First-principles data

HSE06@PBE predicts that a (001)-oriented film of CsAgCl2 (approx. thickness 11 Å, Au instead of the outermost Ag) has a calculated lowest direct bandgap of 2.761 eV.
r2SCAN+rVV10 predicts that ordered AlAs0.8P0.2 (I-4, No. 82) (remark: doubtful) has an electron effective mass of 0.31 mₑ.
r2SCAN+rVV10 predicts that Ge substituting for Hg in β-HgS (F-43m) (1 in 16) has an energy of substitution of 0.73 eV.
DD-RSH-CAM gives MgGa2SnN4 (Pmm2, No. 25) an optical transition energy (median) of 7.970 eV.
PBEsol predicts that Be substituting for Cu in stannite Cu2CdSiTe4 (I-42m) (1 in 8) has an energy of substitution of 0.45 eV.
HSE06 gives an In dopant on a Pt site (In_{Pt}) in L10 CoPt (25% In-doped) a mean density of states in a window of roughly ±0.4 eV centred on EF of 0.330 states/eV per atom, a spin polarization near EF of -39.24 %, a net magnetic moment of the simulation cell (spin only) of 9.196 μ_B and a highest spin moment of any atom of 2.319 μ_B.
r2SCAN gives NiSn (P6_3/mmc, No. 194) an E_f of -0.21 eV/atom. Experiment gives NiSn (phase not stated) a formation enthalpy of -62.7 kJ/mol, or -0.325 eV/atom (298 K).
HSE06 gives a (110)-oriented film of TiNiCuAl (approx. thickness 8 Å, Ir instead of the outermost Al) a workfunction of 4.74 eV.
PBEsol gives La6Ir2CoAu (R3, No. 146) a mean density of states in a window of roughly ±0.4 eV centred on EF of 0.801 states/eV per atom.
BEEF-vdW predicts that a neutral As vacancy (site 4 of 8) in GaAl3As4 (P3m1) (64-atom cell, from the pure elements) (remark: doubtful: it includes the strain energy of another functional's geometry) has a defect formation enthalpy ΔHf of 3.43 eV.
r2SCAN predicts that Te substituting for Ga in zinc-blende GaAs (F-43m) (1 in 27) has a lattice parameter a of 5.709 Å, an average distance from the impurity site to the 4 nearest atoms of 2.767 Å and a change in cell volume per atom of 2.283 %.
PBEsol predicts that Sr2NF (Fd-3m, No. 227) has an E_f of -1.92 eV/atom.
HSE06 gives Ga4Si2TeSe (I-4, No. 82) an E_f of -0.25 eV/atom.
HSE06+D3(BJ) gives a sheet of AsP (R-3m) (3 layers) (remark: doubtful) a workfunction of 3.82 eV.
r2SCAN+rVV10 gives a (10-10) slab of Ag2V3S6Te (P-62m, No. 189) (film thickness 14.1 Å) a workfunction of 4.79 eV.
PET-MAD-S 1.6 (machine-learned potential) predicts that a (110) slab of Sr2PtH6 (Cmce, No. 64) (film thickness 7.7 Å) has a surface formation energy of 0.68 J/m^2.